At the r²SCAN level, Ga$_9$Ir$_2$ (#7) shows a Re ε$_r$ at 633 nm wavelength of 10 and an imaginary part of the dielectric function at 633 nm of 29. At the r²SCAN level, La$_5$Si$_3$O (#193) shows an imaginary part of the dielectric constant due to interband transitions at 0.5 eV of 20, an imaginary part of the dielectric constant due to interband transitions at 0.75 eV of 23, an imaginary part of the dielectric constant due to interband transitions at 1 eV of 21, an imaginary part of the dielectric constant due to interband transitions at 1.25 eV of 21, an imaginary part of the dielectric constant due to interband transitions at 1.5 eV of 15 and an imaginary part of the dielectric constant due to interband transitions at 2 eV of 13. At the r²SCAN level, Cu$_2$YP$_2$ (#164) shows a wavelength at the reflectance minimum of 480 nm and a reflectance at the dip of 28 %. At the r²SCAN level, Ag$_2$SiF$_8$ (#12) shows a band-gap shift per unit pressure of -17.3 meV/GPa, a theoretical band gap volume deformation potential of 0.83 eV, a theoretical volume deformation potential of the minimum direct band gap of 0.90 eV, a relative change in magnetic moment per unit volumetric strain, (dM/M)/(dV/V) of 0.28 and a bulk modulus B of 48.1 GPa. According to r²SCAN, VHfSb (#139) has a Fermi-level density of states of 0.49 per eV per atom. At the r²SCAN+rVV10 shifted to the HSE06 gap level, Hg$_3$Cs$_2$Cl$_8$ (#12) shows a direct absorption onset at α = 1 μm⁻¹ of 4.37 eV, a theoretical offset of the absorption onset above the band gap of 0.18 eV, a direct absorption onset at α = 10 μm⁻¹ of 4.67 eV, a linear absorption coefficient (direct transitions, 589 nm) of 0.00 per μm and an ideal solar cell efficiency η (thickness L = 0.5 μm, direct absorption) of 0.0 %. At the r²SCAN+rVV10 shifted to the HSE06 gap level, HoPSe$_2$S$_2$ (#2) shows a n$_∞$ of 2.44, an optical dielectric constant of 5.97, a refractive index at 589 nm of 2.58, a Δn(λ → ∞) of 0.173, a birefringence (λ = 589 nm) of 0.214 and a direct absorption onset at α = 1 μm⁻¹ of 2.95 eV. According to r²SCAN+U, MnCoP$_4$O$_{12}$ (#15) has a band-gap shift per unit pressure of -24.7 meV/GPa, a theoretical band gap volume deformation potential of 1.48 eV, a theoretical volume deformation potential of the minimum direct band gap of 1.48 eV, a relative change in magnetic moment per unit volumetric strain, (dM/M)/(dV/V) of 0.01 and a bulk modulus B of 59.9 GPa.